Computed values

harmonic transition-state theory on r2SCAN+rVV10//rev-vdW-DF2 predicts that the surface reaction Ti(CH3)2* → Ti(CH3)* + CH3* on the Si termination of TiSi(210) indexed with b < c < a (remark: the same calculation in rev-vdW-DF2 missed its lab check on barriers) has a 200 °C forward rate constant, log10(k/s⁻¹) of -0.2, a 300 °C forward rate constant, log10(k/s⁻¹) of 2.0, a 400 °C forward rate constant, log10(k/s⁻¹) of 3.5 and a 300 °C reverse rate constant per site at unit coverages, log10(k/s⁻¹) of 9.5.

r2SCAN+rVV10 predicts that the band of the torsion of OH bonded to Hf (mixed with the bend of OH bonded to Hf; the higher in wavenumber of 2 such; one mode per cell) at the reacting site after the step O-H* + HfI4 → O-HfI3* + HI on hydroxylated monoclinic HfO2(-111) with terminal and bridging OH densities of 2.3 and 2.3 nm⁻² respectively (1.3 nm² supercell) (remark: not checked against measurements; the product may have lower forms) has an infrared intensity per cell for polarization perpendicular to the surface of 9.3 km/mol.

rev-vdW-DF2 predicts that Rh_Al in CuAl2(001) (θ phase, Al termination, depth 4.7 Å) has a Rh z-coordinate relative to the top atoms of the clean slab (positive towards vacuum) of -4.79 Å, a Rh displacement from the ideal lattice site of 0.34 Å, a shortest d(Rh–Al) of 2.45 Å, a shortest d(Rh–Cu) of 2.71 Å, a Bader charge on Rh of -1.46 e and a maximum host-atom displacement of 0.28 Å.

HSE06+D3(BJ)//r2SCAN+rVV10 predicts that a supported Ru_4 cluster on NH2- and NH-covered β-Si3N4(10-10) (4.5 and 4.5 per nm², respectively) (adsorbed without reacting with the surface) (remark: the same calculation in r2SCAN+rVV10 missed its lab check; may include a change of the surface itself) has an energy of the heaped or upright form less the flat-lying form of -0.33 eV.

RPBE//rev-vdW-DF2 gives CHCHC* on N-precovered Rh(111), 4.0 N nm⁻² (1.01 nm² surface supercell) (remark: the same calculation in rev-vdW-DF2 missed its lab check on clean surfaces) an E_form using CH4 gas and H2 gas as references of 4.58 eV and an adsorption energy difference from the bare surface (positive if weaker) of 0.35 eV.

ωB97M-V//ωB97X-D3(BJ) predicts that the gas-phase dissociative electron attachment e⁻ + Hf(CH2tBu)Cl3 → HfCl3⁻ + CH2tBu (remark: not checked against measurements) has a reaction threshold energy from thermochemistry at 0 K of 1.98 eV.

B2GP-PLYP-D3(BJ)//ωB97X-D3(BJ) predicts that the gas-phase dissociative ionization e⁻ + Y(NH2)2 → Y(NH2) + NH2⁺ + 2 e⁻ (remark: not checked against measurements) has a reaction threshold energy from thermochemistry at 0 K of 14.73 eV.

ωB97M-V//ωB97X-D3(BJ) predicts that the gas-phase dedimerization of (GaF3)2 to 2 GaF3 (remark: not checked against measurements) has a BDE(0 K) of 1.76 eV.

r2SCAN-D4//ωB97X-D3(BJ) gives the gas-phase dissociative electron attachment e⁻ + BH2(OMe) → BH2 + OCH3⁻ (remark: not checked against measurements) a reaction threshold energy from thermochemistry at 0 K of 4.29 eV.

B2GP-PLYP-D3(BJ)//ωB97X-D3(BJ) gives the gas-phase dissociative ionization e⁻ + TaCl5(NMe3) → TaCl5⁺ + NMe3 + 2 e⁻ (remark: not checked against measurements) a reaction threshold energy from thermochemistry at 0 K of 11.46 eV.

PBEsol predicts that an isolated Co adatom on Mo(110) (remark: the same calculation in r2SCAN+rVV10 missed its lab check on barriers; functionals disagree on its spin) has a minimum activation energy for surface diffusion by hopping of 0.538 eV.

scalar-relativistic CCSD(T) gives an isolated pair of neutral Mn atoms (lowest electronic state found, relative to the separate atoms) (remark: not checked against measurements; less sure, as one determinant describes the pair poorly) a pair interaction energy at an interatomic distance of 1.8 Å of 3.625 eV, a pair interaction energy at an interatomic distance of 2 Å of 2.675 eV and a pair interaction energy at an interatomic distance of 2.4 Å of 1.209 eV.